Computed values

Task: estimate the DD-PBE0 on HSE06 geometries result for the Ru interstitial in Si-I (charge -1, spin 1/2, about D2d symmetry, nucleus: Si with 4 Si at 2.35 to 2.36 Å, 4.51 Å from the atom with the most spin, mean of 8 alike).
Answer: net unpaired spin inside the atomic Voronoi polyhedron 0.011 electrons

Task: estimate the r2SCAN on HSE06 geometries result for the Ti–vacancy complex (Ti(Si)–V(C)) in 4H-SiC (4H polytype, charge +1, spin 1/2, on the hexagonal site of C and the quasi-cubic site of Si, about Cs symmetry, nucleus: Si with 3 C at 1.86 to 1.87 Å, 2.82 Å from the atom with the most spin).
Answer: net unpaired spin inside the atomic Voronoi polyhedron 0.184 electrons

Task: estimate the HSE06 hybrid DFT result for the C–F complex (C(O)–F(O)) in baddeleyite-type HfO₂ (charge +2, spin 1/2, on the O site with 3 Hf at a mean 2.08 Å and the O site with 3 Hf at a mean 2.08 Å, about C1 symmetry, nucleus: F with 3 Hf at 2.15 to 2.25 Å, part of the defect, 2.74 Å from the atom with the most spin).
Answer: net unpaired spin inside the atomic Voronoi polyhedron 0.014 electrons, s-projected spin magnetization within the atom's PAW sphere 0.001 electrons and local p-channel spin population (PAW-sphere projection) 0.006 electrons

Task: estimate the r2SCAN on HSE06 geometries result for the N–F complex (N(O)–Fᵢ) in alpha-quartz SiO₂ (charge +1, spin 1/2, about C1 symmetry, nucleus: F with 1 N at 1.33 Å, part of the defect, 1.33 Å from the atom with the most spin).
Answer: net unpaired spin inside the atomic Voronoi polyhedron 0.149 electrons

Task: estimate the DD-PBE0 on HSE06 geometries result for Sn on Zn's site next to a vacancy of Zn in wurtzite ZnO in P63mc (charge +2, spin 1, about Cs symmetry, nucleus: Sn with 5 O at 1.93 to 2.33 Å, part of the defect, 4.42 Å from the atom with the most spin).
Answer: net unpaired spin inside the atomic Voronoi polyhedron 0.000 electrons

Task: estimate the r2SCAN on HSE06 geometries result for interstitial Fe in β-Si3N4 in P63/m (charge +2, spin 2, about Ci symmetry, nucleus: Si with 4 N at 1.70 to 1.77 Å, 2.83 Å from the atom with the most spin, mean of 2 alike, the lower in isotropic coupling's size of 2 such).
Answer: net unpaired spin inside the atomic Voronoi polyhedron -0.003 electrons

Q: What does PBEsol on HSE06 geometries give for an O vacancy in A-La₂O₃ (charge -1, spin 1/2, on the O site with 6 La at a mean 2.73 Å, about C3v symmetry, nucleus: La with 7 O at 2.37 to 2.82 Å, with the most spin, mean of 3 alike) (remark: this charge is never the stable one; the defect's images may have set the spin's place)?
A: The net unpaired spin inside the atomic Voronoi polyhedron is 0.077 electrons.

Task: estimate the DD-PBE0 on HSE06 geometries result for Ag on Ga's site in InGaZnO4 in P2/m (Ga and Zn ordered in rows, charge +1, spin 1/2, about Cs symmetry, nucleus: Ag with 5 O at 1.97 to 2.25 Å, part of the defect, 2.25 Å from the atom with the most spin).
Answer: net unpaired spin inside the atomic Voronoi polyhedron 0.132 electrons

Task: estimate the r2SCAN on HSE06 geometries result for substitutional Cl in cubic diamond (C) (charge +2, spin 1/2, about C3v symmetry, nucleus: C with 4 C at 1.51 to 1.55 Å, 4.29 Å from the atom with the most spin, mean of 3 alike).
Answer: net unpaired spin inside the atomic Voronoi polyhedron 0.006 electrons

Q: What does PBEsol on HSE06 geometries give for Mg on Sn's site in rutile SnO2 in P42/mnm (charge 0, spin 1, about C2v symmetry, nucleus: Sn with 6 O at 2.05 to 2.08 Å, 4.82 Å from the atom with the most spin, mean of 4 alike) (remark: not a gapped ground state in this method)?
A: The net unpaired spin inside the atomic Voronoi polyhedron is -0.001 electrons.

Q: What does PBEsol on HSE06 geometries give for the vacancy–vacancy complex (V(Ga)–V(P)) in zinc-blende GaP (charge -3, spin 1/2, about Cs symmetry, nucleus: P with 4 Ga at 2.35 to 2.41 Å, 2.41 Å from the atom with the most spin)?
A: The net unpaired spin inside the atomic Voronoi polyhedron is 0.056 electrons.

Q: What does HSE06 hybrid DFT give for the F–H complex (F(O)–Hᵢ) in hafnium zirconium oxide (HfZrO₄) in Pc, no. 7 (polar orthorhombic phase, Hf and Zr in alternate (001) planes, charge -1, spin 1/2, on the O site with 1 Hf and 2 Zr at a mean 2.11 Å, about C1 symmetry, nucleus: Hf with 7 O at 2.04 to 2.25 Å, 3.45 Å from the atom with the most spin) (remark: this charge is never the stable one)?
A: The net unpaired spin inside the atomic Voronoi polyhedron is 0.005 electrons and the atomic d spin population ρd (PAW sphere) is 0.005 electrons.

Q: What does r2SCAN on HSE06 geometries give for Cu incorporated on the Zr sublattice in monoclinic ZrO₂ in P2₁/c, no. 14 (charge 0, spin 1/2, about C1 symmetry, nucleus: Zr with 7 O at 2.04 to 2.27 Å, 4.74 Å from the atom with the most spin)?
A: The net unpaired spin inside the atomic Voronoi polyhedron is 0.001 electrons.

Task: estimate the HSE06 hybrid DFT result for the C–vacancy complex (C(Si)–V(Si)) in zinc-blende SiGe (an ordered alloy, charge -1, spin 1/2, about Cs symmetry, nucleus: Ge with 3 Si at 2.42 to 2.45 Å, 3.38 Å from the atom with the most spin) (remark: the ground state is unsure; may be spin-contaminated).
Answer: net unpaired spin inside the atomic Voronoi polyhedron 0.130 electrons, s-projected spin magnetization within the atom's PAW sphere 0.039 electrons, local p-channel spin population (PAW-sphere projection) 0.043 electrons and atomic d spin population ρd (PAW sphere) 0.002 electrons

Task: estimate the HSE06 hybrid DFT result for Fe incorporated on the Ti sublattice in anatase (TiO₂) (charge -1, spin 5/2, about D2d symmetry, nucleus: Ti with 6 O at 1.90 to 2.00 Å, 3.03 Å from the atom with the most spin, mean of 4 alike).
Answer: net unpaired spin inside the atomic Voronoi polyhedron 0.004 electrons, local p-channel spin population (PAW-sphere projection) 0.001 electrons and atomic d spin population ρd (PAW sphere) 0.003 electrons

Task: estimate the HSE06 hybrid DFT result for the vacancy in diamond-cubic Ge in Fd3̄m, no. 227 (at the measured lattice, charge -1, spin 1/2, about Cs symmetry, nucleus: Ge with 3 Ge at 2.49 Å, with the most spin) (remark: probably depends on the cell's size; sensitive to the k-mesh).
Answer: net unpaired spin inside the atomic Voronoi polyhedron 0.299 electrons, s-projected spin magnetization within the atom's PAW sphere 0.051 electrons, local p-channel spin population (PAW-sphere projection) 0.132 electrons and atomic d spin population ρd (PAW sphere) -0.001 electrons